DFT results

[r2SCAN+rVV10] La6Ir2AsSe3 (C2/m): As 4s orbital occupancy per atom = 1.5, band center ε_4s − E_F of occupied As states = -10.37 eV, As 4p orbital occupancy per atom = 3.8, band center ε_4p − E_F of occupied As states = -2.34 eV, Se 4p orbital occupancy per atom = 4.6, band center ε_4p − E_F of occupied Se states = -3.73 eV
[r2SCAN+U] Fr2PuO2Br4 (P21/c): Br 4p orbital occupancy per atom = 5.5, occupied Br 4p band centre relative to the VBM = -0.78 eV
[r2SCAN] Hf2ZrNiPd3As4 (Pm): Hf 5d orbital occupancy per atom = 3.1, band center ε_5d − E_F of occupied Hf states = -3.28 eV, Zr 4d orbital occupancy per atom = 3.0, band center ε_4d − E_F of occupied Zr states = -3.02 eV, Ni 3d orbital occupancy per atom = 8.9, band center ε_3d − E_F of occupied Ni states = -2.08 eV
[r2SCAN+U] Ba3ZnW2O9 (C2): O 2p orbital occupancy per atom = 5.1, occupied O 2p band centre relative to the VBM = -4.26 eV
[r2SCAN] Co2MoGa (P4/mmm): Ga 4p orbital occupancy per atom = 2.5, band center ε_4p − E_F of occupied Ga states = -4.65 eV
[r2SCAN+rVV10] C5H4ClN3O2 (Pnma): N 2p orbital occupancy per atom = 3.1, occupied N 2p band centre relative to the VBM = -5.15 eV, Cl 3p orbital occupancy per atom = 5.0, occupied Cl 3p band centre relative to the VBM = -2.88 eV
[r2SCAN] Hf4GaGe (I422): Ge 4s orbital occupancy per atom = 1.2, band center ε_4s − E_F of occupied Ge states = -8.98 eV, Ge 4p orbital occupancy per atom = 3.0, band center ε_4p − E_F of occupied Ge states = -3.07 eV
[r2SCAN] Zr2PtSi2 (C2/m): Zr 4d orbital occupancy per atom = 3.1, band center ε_4d − E_F of occupied Zr states = -2.39 eV, Pt 5d orbital occupancy per atom = 8.9, band center ε_5d − E_F of occupied Pt states = -4.60 eV, Si 3p orbital occupancy per atom = 3.0, band center ε_3p − E_F of occupied Si states = -3.92 eV
[r2SCAN] Ta6W5Mo (Immm): Ta 5d orbital occupancy per atom = 4.0, band center ε_5d − E_F of occupied Ta states = -2.11 eV, W 5d orbital occupancy per atom = 5.0, band center ε_5d − E_F of occupied W states = -2.02 eV, Mo 4d orbital occupancy per atom = 5.3, band center ε_4d − E_F of occupied Mo states = -1.97 eV
[r2SCAN+rVV10] CsRb2CdCl5 (I4/mcm): Cs 5p orbital occupancy per atom = 6.0, occupied Cs 5p band centre relative to the VBM = -6.38 eV, Rb 4p orbital occupancy per atom = 6.0, occupied Rb 4p band centre relative to the VBM = -8.95 eV, Cd 4d orbital occupancy per atom = 10, occupied Cd 4d band centre relative to the VBM = -7.21 eV
[r2SCAN+rVV10] Gd5CuBi3 (P63/mcm): Bi 6s orbital occupancy per atom = 1.6, band center ε_6s − E_F of occupied Bi states = -11.31 eV, Bi 6p orbital occupancy per atom = 3.6, band center ε_6p − E_F of occupied Bi states = -2.88 eV
[r2SCAN] TlAc(SeO4)2 (C2/m): Ac 5f orbital occupancy per atom = 0.4, occupied Ac 5f band centre relative to the VBM = -2.49 eV, Se 4p orbital occupancy per atom = 1.4, occupied Se 4p band centre relative to the VBM = -5.23 eV, O 2p orbital occupancy per atom = 4.8, occupied O 2p band centre relative to the VBM = -2.12 eV